First-principles data

Cu3MgV4O14 (space group P1) by r²SCAN+U+rVV10 → atomic volume 13.1 Å³ per atom